Calculated properties

With SCAN+rVV10, we obtain for Pt₃Ti in I4/mmm an energy of formation of -1.01 eV per atom.